Computed values

We ran r²SCAN on chalcopyrite CuAlTe2 and found that its bulk modulus is 56 GPa.

When a BaSr3Zn2(110) slab [P4mm, tetragonal] (11.1-Å-thick slab) is calculated with HISS (remark: doubtful: it includes the strain energy of another functional's geometry), the specific surface energy is 0.42 J/m^2.

When a GaAlB2P4(010) slab [Cm, monoclinic] (5.2-Å-thick slab) is calculated with HSE, the ionization potential (IP) is 5.84 eV.

We ran HSE on a GaPbIO6(11-20) slab [P312, trigonal] (7.8-Å-thick slab) and found that its EA is 4.45 eV.

When a Ta4Ir(110) slab [I4/m, tetragonal] (10.1-Å-thick slab) is calculated with vdW-DF2 (remark: doubtful: it includes the strain energy of another functional's geometry), the specific surface energy is 3.05 J/m^2.

When an Y3CTe(110) slab [Cmcm, orthorhombic] (14.6-Å-thick slab) is calculated with r2SCAN+SOC, the electronic DOS in a window of about ±0.2 eV centered on the Fermi energy is 0.718 states/eV per atom.

When PbSn5Te6 [C2/m, monoclinic] is calculated with PET-OMat-S (machine-learned potential), the V/N is 33.3 Å^3/atom.

When a 2D sheet of B7N4P3 [Cm, monoclinic] (number of layers: 1) is calculated with PBEsol+D3, the calculated E_gap is 1.18 eV.

When a vanadium dopant on a Zr site in AlB2-type ZrB2 (substituted fraction x = 1/8) is calculated with AM05 (remark: doubtful: it includes the strain energy of another functional's geometry), the energy of substitution is 1.71 eV.

We ran r²SCAN on RbReO4 [I41/a, tetragonal] and found that its ΔH_f is -2.05 eV/atom. When it is measured, the formation enthalpy is -1102.9 kJ/mol, or -1.9051 eV/atom (298 K).

When MgRh3B [Amm2, orthorhombic] is calculated with GGA-PBEsol, the electronic DOS in a window of about ±0.4 eV centered on the Fermi energy is 0.641 states/eV per atom.

We ran GGA-PBEsol on a Se dopant on an As site (site 1 of 4) in Ga3AlAs4 [Cm, monoclinic] (dopant: Se, 25%) and found that its calculated energy of the lowest unoccupied state relative to the highest occupied state is 0.000 eV.